Within rev-vdW-DF2, F absorbed interstitially just under the Si-terminated (112) surface of MoSi2 (tetragonal) (adsorbate density 4.8 F nm⁻² (4/cell), lowest-energy subsurface position of the weakest-bound atom for depths down to 2.15 Å, remaining adsorbates on the surface) (remark: this method missed its lab check on pure metals; a host atom moved far off its site) is found to have an energy relative to F on the surface of 3.56 eV.
Within RPBE on rescaled rev-vdW-DF2 geometries, F absorbed interstitially just beneath the NiSi(111) surface with Ni/Si termination (axes b < a < c, the most weakly bound atom of an adsorbed layer of 5.2 F atoms/nm² (4 per cell), with the others left on the surface, most stable site up to 2.15 Å deep) (remark: the same calculation in rev-vdW-DF2 missed its lab check on pure metals; metastable, as a structure with another adatom moved lies lower) is found to have an energy relative to F on the surface of 4.03 eV.
subsurface fluorine occupying an interstitial position in Cu(111) (least strongly bound atom of the F adlayer (9.9 nm⁻², 5 per cell), lowest-energy site at a depth of 2.15 to 4.3 Å, other adatoms remaining on the surface) was studied in r2SCAN+rVV10 on rescaled rev-vdW-DF2 geometries (remark: the same calculation in rev-vdW-DF2 missed its lab check on pure metals; a host atom moved far off its site; metastable, as a structure with a displaced host atom lies lower), where its energy relative to F on the surface equals 2.44 eV.